Computed values

With r²SCAN, we obtain for tetragonal BaAg2Al2 (P4/nmm, No. 129) a σ_abs/V for a small spherical nanoparticle in water at λ = 400–700 nm of 29 μm²/μm³ and a σ_abs/V for a small spherical nanoparticle in water at λ = 700–1350 nm of 4.7 μm²/μm³.